{"compound": "MgCdHg2Te4", "space_group": "No. 121", "method": "PBE0", "calculated minimum vertical band gap [eV]": 1.613}